Computed values

crystal, symmetry, system, method, remark, result
β-Si3N4, -, "point defect Sb_Si, defect charge +1, conc. 1E20 cm-3, temp. 300 K, relaxation-time approx., w/o free-carrier scattering", r2SCAN + T-matrix and Boltzmann transport, this method missed its lab check on dopants that give free carriers; the defect's scattering is probably a little low; may not be converged in the phonon mesh; this method makes the pure crystal's conductivity far too high, frequency below which phonons carry 50% of the heat 2.8 THz; MFP at the 50% point of the phonon thermal conductivity accumulation function 160 nm
"NH3 adsorbed on hydroxylated β-Ga2O3(010), with 5.8 terminal OH and 5.8 bridging OH per nm²", -, "coverage 0.73 per nm², intact", RPA@PBEsol//r2SCAN+rVV10, not checked against measurements, "adsorption energy, defined as E(adsorbate/surface) − E(surface) − E(free adsorbate) -1.01 eV"
gaseous butanol (BuOH), -, "O atom (bonded to H and C), free molecule", RPBE ΔSCF on r2SCAN+rVV10 geometries, -, "O 1s ionization potential (IP, relative to vacuum, aligned to one experimental line) 538.60 eV; ΔBE(O 1s) vs. gas-phase H2O (reference O bonded to 2 H) -1.30 eV"
COH adsorbed on Ru(10-15), -, -, RPBE//rev-vdW-DF2, the same calculation in rev-vdW-DF2 missed its lab check, "ΔE_form with CH4, H2O and H2 gases as the energy reference 1.68 eV"
wurtzite AlN with Sc on 25% of the cation sites, -, "(0001) film at +2% biaxial strain, one quasi-random Al36Sc12N48 cell", r2SCAN+rVV10, this method missed its lab check, in-plane optical dielectric constant (perpendicular to c) 4.83; ion-clamped dielectric constant parallel to c 5.07
H-terminated Si(110) (apart from the reaction site), -, "band of the Si-H stretch of SiH bonded to three Si (2 modes per cell) at the reacting site before the step Si2H6(g) → SiH3* + SiH3* (at two bonded surface atoms (bare Ge and bare Ge)), 1.3 nm² supercell", DFT-PBEsol, -, intensity-weighted mean harmonic frequency 2078 cm^-1
gas-phase reaction SiH2(CH3)2 → SiHCH3 + CH4, -, -, transition-state theory on PBE0-D3(BJ) with Lindemann falloff, the same calculation in ωB97M-V missed its lab check on main-group rates, log10(k/s⁻¹) at 300 °C and 100 Pa N2 -13.2
non-crystalline Ta2O5 with 4.7 surface OH groups per square nanometer, -, "reaction MoCl5 → MoCl4* + Cl* at a full inhibitor layer of butanethiol (bound by BuSH + OH* → C4H9S* + H2O; 3.1 per nm²), surface cell area 1.27 nm², p = 10 Pa", transition-state theory on rev-vdW-DF2//r2SCAN+rVV10, not checked against measurements; an unconfirmed saddle; one patch of a glass that a learned potential made; the slab has a lower form; with estimated vibrations, "lg(k/s⁻¹) for the reaction starting from the adsorbed state, 400 °C 3.9"
molecular O2 interstitial defect in amorphous InGaO (In/Ga = 1/1), -, "site: beside a void, form at q = 0: triplet O2, metal bonds: none on either O", HISS, "a learned potential made the glass; not checked against measurements, and a related check on crystals missed; one site in one model; includes a lasting rearrangement of the glass", (0/−2) transition level below the conduction band 1.14 eV; (−1/−2) double acceptor level below the conduction band 1.40 eV
W, Im-3m, "interstitial Cl at the 1/2⟨111⟩ edge dislocation, Burgers vector b = 1/2⟨111⟩, ξ = ⟨112⟩, glide on (110), linear defect density of 1 per 7.7 Å", r2SCAN on PBEsol geometries, this method missed its lab check, "defect–dislocation interaction energy, with attraction counted as positive 6.46 eV"
w-AlN, -, "point defect H_i, N_defect = 1e20 cm^-3, charge state -1, free-carrier scattering omitted", r2SCAN + T-matrix and Boltzmann transport, this method missed its lab check on dopants that give free carriers; the defect's scattering is probably a little low, lattice thermal conductivity perpendicular to the c axis at 300 K 271 W m-1 K-1; lattice thermal conductivity along the c axis at 300 K 258 W m-1 K-1
Mo(110)-(2×1) with 0.5 ML of O in threefold hollow sites, -, "surface Mo atom (bonded to O and 10 Mo, and to C of the adsorbate; 1.0 Å below the adsorbate-free surface's top heavy atom) beside intact adsorbed Mo(CO)6, surface concentration Γ = 0.89 nm⁻²", r2SCAN on r2SCAN+rVV10 geometries, "at best metastable, as a reacted form is lower", "ground-state Bader charge of Mo 0.64 e; Bader charge on core-ionised Mo, counting the hole's positive charge 0.17 e"